First-principles data

We ran r²SCAN+rVV10 on V_{Se}× in Sr₂CaCd₂As₂Se₂ [R3̄m, rhombohedral] and found that its ΔM_tot per vacancy is 0.00 Bohr magnetons.
When V_{N}× in NiWN₂ [P6₃/mmc, hexagonal] is calculated with DFT-r2SCAN, the ΔM_tot per vacancy is 0.75 Bohr magnetons.